Calculated properties

We ran hybrid DFT (HSE06) on Cs4Cd2SnSi [Amm2] and found that its density is 4.185 g/cm³, its mean distance to the nearest neighbour is 3.293 Å, its lattice constant a is 6.967 Å, its lattice constant b is 11.92 Å, its lattice constant c is 8.629 Å and its mean distance from the Cd site to its 2 nearest neighbours is 2.671 Å. We ran DFT (PBEsol) on RuNi [Pmmn] and found that its density is 11.09 g/cm³, its mean distance to the nearest neighbour is 2.481 Å, its lattice constant a is 2.617 Å, its lattice constant b is 3.607 Å, its lattice constant c is 5.069 Å and its mean distance from the Ni site to its 12 nearest neighbours is 2.559 Å. We ran DFT (r2SCAN) on Pt2AgZn [P4/mmm] and found that its density is 15.43 g/cm³, its mean distance to the nearest neighbour is 2.683 Å, its lattice constant a is 2.835 Å, its lattice constant c is 7.543 Å and its mean distance from the Pt site to its 13 nearest neighbours is 2.830 Å. When Ba3Sr3Te2Se4 [C2] is calculated with DFT (r2SCAN), the density is 4.753 g/cm³, the mean distance to the nearest neighbour is 3.206 Å, the lattice constant a is 8.138 Å, the lattice constant b is 14.03 Å, the lattice constant c is 8.135 Å and the β of the conventional cell is 110.4 °. We ran DFT (r2SCAN) on SrSn4Se2S3 [Imm2] and found that its density is 5.121 g/cm³, its mean distance to the nearest neighbour is 2.917 Å, its lattice constant a is 4.217 Å, its lattice constant b is 5.944 Å, its lattice constant c is 21.13 Å and its mean distance from Se to its 6 nearest neighbours is 3.001 Å. We ran hybrid DFT (HSE06) on K2CaHfS4 [P2/m] and found that its density is 3.570 g/cm³, its mean distance to the nearest neighbour is 2.749 Å, its lattice constant a is 6.931 Å, its lattice constant b is 3.917 Å, its lattice constant c is 7.612 Å and its β of the conventional cell is 107.0 °. We ran DFT (r2SCAN) on MoVFeAl [P4mm] (remark: doubtful) and found that its density is 6.834 g/cm³, its mean distance to the nearest neighbour is 2.598 Å, its lattice constant a is 3.116 Å, its lattice constant c is 5.748 Å and its mean distance from the V site to its 14 nearest neighbours is 2.811 Å. When Ti2Pd2Ni2InAl [P-4m2] is calculated with DFT (r2SCAN), the density is 8.106 g/cm³, the mean distance to the nearest neighbour is 2.628 Å, the lattice constant a is 4.286 Å, the lattice constant c is 6.333 Å and the mean distance from the Ni site to its 13 nearest neighbours is 2.797 Å. When full-Heusler NbFe2Al [Fm-3m] (biaxial ε∥ = -1%, (110) plane) is calculated with hybrid DFT (HSE06), the density is 7.814 g/cm³, the mean distance to the nearest neighbour is 2.506 Å, the shortest distance from Nb to its first shell of neighbours is 2.507 Å, the longest distance from Nb to its first shell of neighbours is 2.531 Å and the strain normal to the (110) plane is 0.520 %. We ran r2SCAN+D3(BJ) on Hf2Sn2Se3S5 [Cm] and found that its density is 5.694 g/cm³, its mean distance to the nearest neighbour is 2.588 Å, its lattice constant a is 25.16 Å, its lattice constant b is 3.703 Å, its lattice constant c is 6.399 Å and its β of the conventional cell is 104.1 °. When Y2AgCu [P4/mmm] is calculated with DFT (r2SCAN), the density is 6.471 g/cm³, the mean distance to the nearest neighbour is 3.076 Å, the lattice constant a is 5.019 Å, the lattice constant c is 3.558 Å and the mean distance from the Ag site to its 8 nearest neighbours is 3.076 Å. We ran DFT (r2SCAN) on HfTiSi [Ima2] and found that its density is 8.261 g/cm³, its mean distance to the nearest neighbour is 2.643 Å, its lattice constant a is 5.054 Å, its lattice constant b is 6.375 Å, its lattice constant c is 6.350 Å and its mean distance from the Ti site to its 15 nearest neighbours is 3.078 Å. In the lab, unstrained MgO2 (Pa-3) shows a density of 3.3 g/cm³. When cubic MgO2 (biaxial ε∥ = -0.5%, (001) plane) is calculated with DFT (r2SCAN), the density is 3.334 g/cm³, the mean distance to the nearest neighbour is 1.681 Å, the shortest distance from Mg to its first shell of neighbours is 2.069 Å, the longest distance from Mg to its first shell of neighbours is 2.081 Å and the strain normal to the (001) plane is 0.300 %. When Ca4CdAs [P4/mmm] is calculated with DFT (r2SCAN), the density is 2.969 g/cm³, the mean distance to the nearest neighbour is 3.137 Å, the lattice constant a is 5.121 Å, the lattice constant c is 7.414 Å and the mean distance from the Cd site to its 8 nearest neighbours is 3.197 Å. Experiment gives unstrained Pt (cubic, Fm-3m) a density of 21.5 g/cm³ (298 K). When Pt [Fm-3m] (+2% uniaxial strain along [001]) is calculated with DFT (r2SCAN), the density is 21.11 g/cm³, the mean distance to the nearest neighbour is 2.764 Å, the shortest distance from Pt to its first shell of neighbours is 2.764 Å, the longest distance from Pt to its first shell of neighbours is 2.803 Å and the mean transverse strain is -0.789 %. When RbCsAu4P2 [I-4m2] is calculated with DFT (PBEsol), the density is 6.992 g/cm³, the mean distance to the nearest neighbour is 2.688 Å, the lattice constant a is 5.954 Å, the lattice constant c is 14.31 Å and the mean distance from the Cs site to its 20 nearest neighbours is 4.218 Å.